When a free-standing 1.77 nm thick (001) film of tetragonal niobium monoarsenide in I41md, #109 (12-atomic-layer slab, asymmetrically terminated, topmost layer Nb, 300 K, J ∥ lower-σ in-plane <100> axis) is calculated with r2SCAN meta-GGA (remark: not checked against measurements; magnetic here, unlike the bulk, perhaps spuriously), the ballistic conductance per unit width at E − E_F = -0.2 eV is 7.84 G₀/nm, the ballistic conductance per unit width at E − E_F = -0.1 eV is 7.00 G₀/nm, the ballistic conductance per unit width at E − E_F = +0.1 eV is 4.21 G₀/nm and the ballistic conductance per unit width at E − E_F = +0.2 eV is 4.63 G₀/nm.

We ran PBEsol ΔSCF on r2SCAN+rVV10 geometries on a C atom (bonded to 3 H and C; C-C 1.51 Å; one of 2 alike) of gaseous bis(N,N'-diisopropylacetamidinato)magnesium (Mg(iPr-amd)2) (isolated-molecule calculation) (remark: its lab check passed, but lacked some of these elements) and found that its vacuum-referenced C 1s core-level binding energy calibrated against one experimental peak is 290.46 eV and its C 1s chemical shift referenced to the carbon atom bonded to 4 H in the free CH4 molecule is -0.38 eV.

When the reaction Ti(CH3CH(CH2)CH3)I3* → TiI3* + CH3CH(CH2)CH3* on Al-terminated Al3Ti(110) is calculated with optB88-vdW//rev-vdW-DF2 (remark: this method puts whole depositions too far uphill), the reaction energy for separately adsorbed reactants and products is -0.06 eV.

When one Fe atom on suspended single-layer 1H-MoTe2 with two vertically aligned Te vacancies, one per face is calculated with RPBE on r2SCAN+rVV10 geometries (remark: the same calculation in r2SCAN+rVV10 missed its lab check), the depth of the deepest binding site below the free-atom energy (positive if bound) is 3.06 eV, the relative energy of the permeation transition state (reference: isolated atom) is -2.31 eV, the energy of the lowest-energy site referenced to the adatom on the pristine sheet is -2.07 eV and the energy of the penetration transition state referenced to the adatom on the pristine sheet is -1.33 eV.